PET-OMat-S (machine-learned potential) run on Y2Se2Te (Immm) finished: Hill-averaged shear modulus G_H = 21.24 GPa, Young's modulus (Voigt–Reuss–Hill average) = 54.05 GPa, Voigt-Reuss-Hill Poisson ratio ν_VRH = 0.273, polycrystalline longitudinal sound velocity = 3.781 km/s, transverse sound velocity v_t of the polycrystalline aggregate = 2.114 km/s, Θ_D (elastic) = 219.8 K
PET-MAD-S 1.6 (machine-learned potential) run on W3GeSi5 (I4mm) finished: Hill-averaged shear modulus G_H = 170.5 GPa, Young's modulus (Voigt–Reuss–Hill average) = 396.7 GPa, elastic stiffness c11 = 366.0 GPa, elastic stiffness c12 = 112.2 GPa, elastic stiffness c13 = 87.76 GPa, elastic stiffness c33 = 467.0 GPa
PET-OMat-S (machine-learned potential) run on TiMn2O6 (P-31m) (remark: not the ground state) finished: Hill-averaged shear modulus G_H = 121.4 GPa, Young's modulus (Voigt–Reuss–Hill average) = 304.5 GPa, elastic stiffness c11 = 378.5 GPa, elastic stiffness c12 = 131.5 GPa, elastic stiffness c13 = 140.5 GPa, elastic stiffness c33 = 289.2 GPa
PET-OMat-S (machine-learned potential) run on Sc3GeS2 (Immm) finished: Hill-averaged shear modulus G_H = 54.97 GPa, Young's modulus (Voigt–Reuss–Hill average) = 137.0 GPa, Voigt-Reuss-Hill Poisson ratio ν_VRH = 0.246, polycrystalline longitudinal sound velocity = 6.406 km/s, transverse sound velocity v_t of the polycrystalline aggregate = 3.720 km/s, Θ_D (elastic) = 461.2 K
PET-OMAD-S (machine-learned potential) run on CdSiP2 (I-42d) finished: Hill-averaged shear modulus G_H = 37.85 GPa, Young's modulus (Voigt–Reuss–Hill average) = 98.29 GPa, elastic stiffness c11 = 120.5 GPa, elastic stiffness c12 = 64.46 GPa, elastic stiffness c13 = 64.90 GPa, elastic stiffness c33 = 104.5 GPa
GGA-PBEsol run on ZnSe (Cmc21) finished: Hill-averaged shear modulus G_H = 28.14 GPa, Young's modulus (Voigt–Reuss–Hill average) = 73.76 GPa, Voigt-Reuss-Hill Poisson ratio ν_VRH = 0.310, polycrystalline longitudinal sound velocity = 4.370 km/s, transverse sound velocity v_t of the polycrystalline aggregate = 2.292 km/s, Θ_D (elastic) = 270.9 K [experiment: ZnSe (F-43m): shear modulus 29.1 GPa, Young's modulus 71 GPa (polycrystal), longitudinal speed of sound 4.58 km/s, transverse speed of sound 2.46 km/s, Debye temperature 270 K (calorimetric, T to 0 limit, from fit to heat capacity data); ZnSe (sphalerite, F-43m): Poisson's ratio 0.28 (CVD material)]
MACE-MPA-0 (machine-learned potential) run on CrRu5 (Amm2) finished: Hill-averaged shear modulus G_H = 175.7 GPa, Young's modulus (Voigt–Reuss–Hill average) = 445.8 GPa, Voigt-Reuss-Hill Poisson ratio ν_VRH = 0.269, polycrystalline longitudinal sound velocity = 7.005 km/s, transverse sound velocity v_t of the polycrystalline aggregate = 3.940 km/s, Θ_D (elastic) = 546.4 K
GGA-PBEsol run on KPbP (P63mc) finished: Hill-averaged shear modulus G_H = 14.90 GPa, Young's modulus (Voigt–Reuss–Hill average) = 37.19 GPa, elastic stiffness c11 = 53.11 GPa, elastic stiffness c12 = 16.26 GPa
GGA-PBEsol run on BeSiP2 (Pmn21) finished: Hill-averaged shear modulus G_H = 67.35 GPa, Young's modulus (Voigt–Reuss–Hill average) = 163.3 GPa, Voigt-Reuss-Hill Poisson ratio ν_VRH = 0.213, polycrystalline longitudinal sound velocity = 8.615 km/s, transverse sound velocity v_t of the polycrystalline aggregate = 5.204 km/s, Θ_D (elastic) = 672.4 K
SevenNet-0 (machine-learned potential) run on CsKOs2F12 (R-3m) finished: Hill-averaged shear modulus G_H = 6.48 GPa, Young's modulus (Voigt–Reuss–Hill average) = 17.22 GPa, elastic stiffness c11 = 28.30 GPa, elastic stiffness c12 = 14.29 GPa, elastic stiffness c13 = 8.39 GPa, elastic stiffness c33 = 31.26 GPa
PET-OMAD-S (machine-learned potential) run on Pd3In (Fmmm) finished: Hill-averaged shear modulus G_H = 50.40 GPa, Young's modulus (Voigt–Reuss–Hill average) = 137.0 GPa, Voigt-Reuss-Hill Poisson ratio ν_VRH = 0.359, polycrystalline longitudinal sound velocity = 4.457 km/s, transverse sound velocity v_t of the polycrystalline aggregate = 2.092 km/s, Θ_D (elastic) = 280.3 K
GGA-PBEsol run on Yb4H4Br3Cl (I4mm) finished: Hill-averaged shear modulus G_H = 17.56 GPa, Young's modulus (Voigt–Reuss–Hill average) = 41.74 GPa, Γ-point frequency of the computational cell's topmost phonon branch = 1067 cm⁻¹, enthalpy of mixing ΔH_mix from the P4/nmm end members YbHCl and YbHBr = 5.285 meV per atom, Voigt-Reuss-Hill Poisson ratio ν_VRH = 0.188, polycrystalline longitudinal sound velocity = 2.479 km/s
GGA-PBEsol run on MgZnHg2STe3 (Amm2) finished: Hill-averaged shear modulus G_H = 14.07 GPa, Young's modulus (Voigt–Reuss–Hill average) = 38.12 GPa, Γ-point frequency of the computational cell's topmost phonon branch = 292.4 cm⁻¹, enthalpy of mixing ΔH_mix from the Amm2 end members MgZn3STe3 and MgHg3STe3 = 15.92 meV per atom, Voigt-Reuss-Hill Poisson ratio ν_VRH = 0.355, polycrystalline longitudinal sound velocity = 3.161 km/s
GGA-PBEsol run on Na2AgCl3 (Fmmm) finished: Hill-averaged shear modulus G_H = 13.60 GPa, Young's modulus (Voigt–Reuss–Hill average) = 36.02 GPa, Voigt-Reuss-Hill Poisson ratio ν_VRH = 0.324, polycrystalline longitudinal sound velocity = 3.924 km/s, transverse sound velocity v_t of the polycrystalline aggregate = 2.001 km/s, Θ_D (elastic) = 241.2 K
MACE-MPA-0 (machine-learned potential) run on AlInO3 (C2/m) finished: Hill-averaged shear modulus G_H = 64.91 GPa, Young's modulus (Voigt–Reuss–Hill average) = 168.9 GPa, Γ-point frequency of the computational cell's topmost phonon branch = 752.0 cm⁻¹, Voigt-Reuss-Hill Poisson ratio ν_VRH = 0.301, polycrystalline longitudinal sound velocity = 6.639 km/s, transverse sound velocity v_t of the polycrystalline aggregate = 3.542 km/s
PET-OMat-S (machine-learned potential) run on Al2B5N7 (C2) finished: Hill-averaged shear modulus G_H = 223.9 GPa, Young's modulus (Voigt–Reuss–Hill average) = 535.1 GPa, Voigt-Reuss-Hill Poisson ratio ν_VRH = 0.195, H_V (empirical estimate) = 33.80 GPa
PET-OMat-S (machine-learned potential) run on MnFe6Pt2Ni (P4mm) finished: Hill-averaged shear modulus G_H = 62.79 GPa, Young's modulus (Voigt–Reuss–Hill average) = 167.0 GPa, elastic stiffness c11 = 305.1 GPa, elastic stiffness c12 = 55.76 GPa, elastic stiffness c13 = 149.4 GPa, elastic stiffness c33 = 169.8 GPa
SevenNet-l3i5+D3(BJ) (machine-learned potential) run on Ga6Se5S (Cm) finished: Hill-averaged shear modulus G_H = 15.15 GPa, Young's modulus (Voigt–Reuss–Hill average) = 39.50 GPa, Voigt-Reuss-Hill Poisson ratio ν_VRH = 0.304
PET-MAD-S 1.6 (machine-learned potential) run on Pb4Sn4S2Te5Se (P2/m) finished: Hill-averaged shear modulus G_H = 22.59 GPa, Young's modulus (Voigt–Reuss–Hill average) = 57.63 GPa, Γ-point frequency of the computational cell's topmost phonon branch = 193.5 cm⁻¹, enthalpy of mixing ΔH_mix from the R-3m end members Pb2Sn2SSe3 and Pb2Sn2STe3 = 7.051 meV per atom, Voigt-Reuss-Hill Poisson ratio ν_VRH = 0.275, polycrystalline longitudinal sound velocity = 3.235 km/s
PET-OMat-S+D3(BJ) (machine-learned potential) run on Ba2AuP (I4/mmm) finished: Hill-averaged shear modulus G_H = 21.81 GPa, Young's modulus (Voigt–Reuss–Hill average) = 55.40 GPa, Voigt-Reuss-Hill Poisson ratio ν_VRH = 0.270, polycrystalline longitudinal sound velocity = 3.156 km/s, transverse sound velocity v_t of the polycrystalline aggregate = 1.771 km/s, Θ_D (elastic) = 188.8 K
PET-OMAD-S (machine-learned potential) run on Ag2CuInSe4 (I-42m) finished: Hill-averaged shear modulus G_H = 14.09 GPa, Young's modulus (Voigt–Reuss–Hill average) = 38.76 GPa, elastic stiffness c11 = 98.61 GPa, elastic stiffness c12 = 75.88 GPa, elastic stiffness c13 = 26.54 GPa, elastic stiffness c33 = 57.75 GPa
MACE-MPA-0 (machine-learned potential) run on Sr2Pd2Ga (C2/c) finished: Hill-averaged shear modulus G_H = 21.61 GPa, Young's modulus (Voigt–Reuss–Hill average) = 55.56 GPa, Voigt-Reuss-Hill Poisson ratio ν_VRH = 0.286, polycrystalline longitudinal sound velocity = 3.426 km/s, transverse sound velocity v_t of the polycrystalline aggregate = 1.877 km/s, Θ_D (elastic) = 213.7 K
GGA-PBEsol run on BaO (F-43m) finished: Hill-averaged shear modulus G_H = 9.95 GPa, Young's modulus (Voigt–Reuss–Hill average) = 28.14 GPa, elastic stiffness c11 = 60.81 GPa, elastic stiffness c12 = 51.83 GPa, elastic stiffness c44 = 16.82 GPa, Voigt-Reuss-Hill Poisson ratio ν_VRH = 0.414 [experiment: BaO (cubic, Fm-3m): shear modulus 36 GPa (single crystal, 298 K, Hill average from single-crystal moduli); BaO (rock salt, Fm-3m): Poisson's ratio 0.256 (single crystal, 298 K, Hill average from single-crystal constants, ultrasonic pulse)]
SevenNet-0 (machine-learned potential) run on Mn2Fe4GeGa (Amm2) finished: Hill-averaged shear modulus G_H = 40.09 GPa, Young's modulus (Voigt–Reuss–Hill average) = 105.1 GPa, Γ-point frequency of the computational cell's topmost phonon branch = 246.8 cm⁻¹, Voigt-Reuss-Hill Poisson ratio ν_VRH = 0.311, polycrystalline longitudinal sound velocity = 4.215 km/s, transverse sound velocity v_t of the polycrystalline aggregate = 2.206 km/s
PET-OMat-S (machine-learned potential) run on AuSbTe (C2/m) finished: Hill-averaged shear modulus G_H = 14.44 GPa, Young's modulus (Voigt–Reuss–Hill average) = 35.43 GPa, Voigt-Reuss-Hill Poisson ratio ν_VRH = 0.227, polycrystalline longitudinal sound velocity = 2.181 km/s, transverse sound velocity v_t of the polycrystalline aggregate = 1.296 km/s, Θ_D (elastic) = 139.5 K
PET-OMat-S (machine-learned potential) run on ordered CoGe1.5Sn0.5 (Aem2) finished: Hill-averaged shear modulus G_H = 49.73 GPa, Young's modulus (Voigt–Reuss–Hill average) = 130.3 GPa, Γ-point frequency of the computational cell's topmost phonon branch = 237.6 cm⁻¹, Voigt-Reuss-Hill Poisson ratio ν_VRH = 0.310, polycrystalline longitudinal sound velocity = 4.766 km/s, transverse sound velocity v_t of the polycrystalline aggregate = 2.500 km/s
PET-OMAD-S (machine-learned potential) run on Ta5Nb2N7 (P-6m2) finished: Hill-averaged shear modulus G_H = 195.5 GPa, Young's modulus (Voigt–Reuss–Hill average) = 484.3 GPa, elastic stiffness c11 = 548.7 GPa, elastic stiffness c12 = 178.1 GPa, elastic stiffness c13 = 159.8 GPa, elastic stiffness c33 = 694.5 GPa
MACE-MPA-0 (machine-learned potential) run on NbWMo4 (Cmm2) finished: Hill-averaged shear modulus G_H = 107.2 GPa, Young's modulus (Voigt–Reuss–Hill average) = 287.6 GPa, Voigt-Reuss-Hill Poisson ratio ν_VRH = 0.341, polycrystalline longitudinal sound velocity = 6.261 km/s, transverse sound velocity v_t of the polycrystalline aggregate = 3.075 km/s, Θ_D (elastic) = 407.0 K
PET-OMat-S (machine-learned potential) run on Co3Ni2Ag (P-6m2) finished: Hill-averaged shear modulus G_H = 66.19 GPa, Young's modulus (Voigt–Reuss–Hill average) = 175.4 GPa, elastic stiffness c11 = 283.5 GPa, elastic stiffness c12 = 137.5 GPa, elastic stiffness c13 = 93.60 GPa, elastic stiffness c33 = 288.3 GPa
GGA-PBEsol run on CaMgGe (P4/nmm) finished: Hill-averaged shear modulus G_H = 33.20 GPa, Young's modulus (Voigt–Reuss–Hill average) = 81.06 GPa, elastic stiffness c11 = 93.38 GPa, elastic stiffness c12 = 21.11 GPa, elastic stiffness c13 = 29.67 GPa, elastic stiffness c33 = 87.82 GPa
PET-OMAD-S (machine-learned potential) run on InGaAl4SbAs5 (Cm) finished: Hill-averaged shear modulus G_H = 31.87 GPa, Young's modulus (Voigt–Reuss–Hill average) = 81.31 GPa, Γ-point frequency of the computational cell's topmost phonon branch = 359.6 cm⁻¹, enthalpy of mixing ΔH_mix from the Cm end members InGaAl4Sb6 and InGaAl4As6 = 23.32 meV per atom, Voigt-Reuss-Hill Poisson ratio ν_VRH = 0.275, H_V (empirical estimate) = 4.813 GPa
MACE-MPA-0 (machine-learned potential) run on Mg2Zn4SeS4Te (Cm) finished: Hill-averaged shear modulus G_H = 21.99 GPa, Young's modulus (Voigt–Reuss–Hill average) = 58.02 GPa, Γ-point frequency of the computational cell's topmost phonon branch = 336.6 cm⁻¹, enthalpy of mixing ΔH_mix from the Cm end members Mg2Zn4Se5Te and Mg2Zn4S5Te = -7.846 meV per atom, Voigt-Reuss-Hill Poisson ratio ν_VRH = 0.320, polycrystalline longitudinal sound velocity = 4.652 km/s